With DFT-r2SCAN, we obtain for BaAl2ZrO6 in #121 a volume of 10.7 Å³ per atom.

Calculations on ordered Mg0.5Zn0.5O in #166 ((0001) in-plane biaxial strain of -2%) with PET-OMat-S (machine-learned potential) yield a volume of 9.6 Å³ per atom.

Calculations on ordered Cs0.5Rb1.5Se3 in #8 with DFT-PBEsol yield a calculated band gap of 0.68 eV.

With DFT-r2SCAN, we obtain for ordered PdGe0.5Si0.5 in #99 (strained +0.75% in shear between [110] and [001]) a density of states within about 0.2 eV of the Fermi level of 0.224 states/eV per atom, a mean Fermi velocity of 7.915 10⁵ m/s, an energy relative to the unstrained cell of 0.192 meV/atom and a shear stress of 0.533 GPa.

Calculations on YAu2Cd in #225 with MACE-MPA-0 (machine-learned potential) (remark: without LO-TO splitting) yield a highest zone-center phonon frequency of 124 cm⁻¹.

With DFT-r2SCAN, we obtain for 1T-titanium(IV) selenide in #164 a density of states within about 0.2 eV of the Fermi level of 0.201 states/eV per atom and a mean Fermi velocity of 3.220 10⁵ m/s.

Calculations on VNbSiN in #160 (at 4.5 GPa) with DFT-r2SCAN yield a change in volume of -2.281 %.

With MACE-MPA-0 (machine-learned potential), we obtain for ZnSiS3 in #161 a shear modulus (Hill average) of 11.72 GPa, a Young's modulus (Hill average) of 32.88 GPa, an elastic constant C11 of 119.1 GPa, an elastic constant C12 of 72.13 GPa, an elastic constant C13 of 15.21 GPa and an elastic constant C33 of 89.97 GPa.

With PET-OMat-S (machine-learned potential), we obtain for LuPtIn2 in #123 a bulk modulus of 87 GPa.

Calculations on FeCoPt2 in #123 with EAM (force field) yield an energy relative to the Cmmm structure of 0.39 meV/atom.

Calculations on Ti3NbO8 in P2/m (-3% biaxial strain in the (100) plane) with DFT-PBE yield a strain normal to the (100) plane of 3.522 %.

With DFT (LDA), we obtain for Ni2Cu3 in #12 ((001) in-plane biaxial strain of +1.2%) (remark: doubtful) a density of states within about 0.2 eV of the Fermi level of 0.784 states/eV per atom.

Calculations on HgSnCO in #160 with WC (remark: without LO-TO splitting) yield a highest zone-center phonon frequency of 608 cm⁻¹.

Calculations on a nanosheet of WSeTe with DFT-HSE06 yield a calculated band gap of 1.74 eV.

Calculations on In2Cu in Fm-3m with DFT-PBEsol yield a density of states within about 0.2 eV of the Fermi level of 0.337 states/eV per atom, a mean Fermi velocity of 12.74 10⁵ m/s, a shear modulus (Hill average) of 32.03 GPa, a Young's modulus (Hill average) of 83.50 GPa, an elastic constant C11 of 112.0 GPa and an elastic constant C12 of 50.23 GPa.

Calculations on Sn2HfTiO6 in #38 (uniaxially strained by +2.4% along [001]) with LAK (remark: doubtful) yield a mean electron effective mass of 1.35 electron masses.

With DFT-r2SCAN, we obtain for BSb in P-6m2 (remark: doubtful: it includes the strain energy of another functional's geometry) a formation energy of 0.81 eV per atom.

Calculations on ordered Ge0.25Si0.75 in #26 with MS2 yield a volume of 20.5 Å³ per atom.

With DFT-PBEsol, we obtain for Pb4FeRuTa2O12 in #139 (uniaxially strained by -1% along [100]) a density of states within about 0.4 eV of the Fermi level of 0.182 states/eV per atom, a spin polarisation near the Fermi level of -63.76 %, a largest spin moment on one atom of 3.494 μB, an energy relative to the unstrained cell of 0.760 meV/atom and a uniaxial stress, positive in tension of -1.978 GPa.

Calculations on InBNAs in P3m1 (at 2 GPa) with rev-vdW-DF2 yield a change in volume of -3.545 %.

With DFT-PBE, we obtain for InAlN2 in I-42d an energy relative to the R3m structure of -96.49 meV/atom.

With DFT-r2SCAN, we obtain for TiPtSiGe in #31 (uniaxially strained by +1% along [100]) a lattice constant a of 3.634 Å, a lattice constant b of 5.551 Å, a lattice constant c of 6.337 Å, a density of 8.927 g/cm³, a mean distance to the nearest neighbour of 2.555 Å and a shortest distance from Ge to its first shell of neighbours of 2.559 Å.

With DFT (LDA), we obtain for a sheet of InSb3Se3Te3 (remark: doubtful) an electron affinity of 4.94 eV.

Calculations on Mg2SnGeO6 in #146 ([1-100] axis strained by +1.6%, remaining dimensions unchanged) with MACE-MPA-0 (machine-learned potential) yield an energy relative to the unstrained cell of 2.530 meV/atom and a uniaxial stress, positive in tension of 4.595 GPa.